Calculated properties

PBEsol run on cubic F6 Ga1 Ta1 (space group Fm3̄m) finished: formation energy = -2.85 eV per atom
r²SCAN+D3(BJ) run on orthorhombic Cl3 F1 (space group Cmc2₁), at p = 2 GPa (remark: without LO-TO splitting) finished: highest zone-center phonon frequency = 545 cm⁻¹